Computed values

Ru3OsGa4Al4 (C2), gap: own, wavelength: 365, period: 100, width: 30, height: 150 by r2SCAN, with independent particles → thin-film refractive index (n) at λ = 365 nm 3.47, thin-film extinction coefficient (k) at λ = 365 nm 2.25
Li2AgSb (F-43m), gap: G0W0, wavelength: 365, period: 100, width: 30, height: 150 by r2SCAN+rVV10 with the gap of G0W0 from r2SCAN, with independent particles → thin-film refractive index (n) at λ = 365 nm 4.18, thin-film extinction coefficient (k) at λ = 365 nm 2.40
half-Heusler HfPdSn, gap: own, wavelength: 365, period: 100, width: 30, height: 150 by r2SCAN, with independent particles → thin-film refractive index (n) at λ = 365 nm 3.36, thin-film extinction coefficient (k) at λ = 365 nm 3.14
ZrPtGe (F-43m), gap: G0W0, wavelength: 365, period: 100, width: 30, height: 150 by r2SCAN with the gap of G0W0 from r2SCAN, with independent particles → thin-film refractive index (n) at λ = 365 nm 3.87, thin-film extinction coefficient (k) at λ = 365 nm 3.47